First-principles data

Task: estimate the DFT (r2SCAN) result for MgSn2O5 in Cmcm, no. 63.
Answer: electron effective mass 0.29 m₀

Task: estimate the DFT-PBEsol result for Ba2ZrTiO6 in Pmm2 (at 6 GPa) (remark: doubtful).
Answer: electron effective mass 1.18 m₀

Task: estimate the RPBE result for Cs2AuMnCl6 in P-3m1.
Answer: magnetic moment 0.4 μ_B/atom

Task: estimate the DFT-PBEsol result for ordered PtNiSi0.5Ge1.5 in Pm, no. 6.
Answer: atomic volume 14 Å3/atom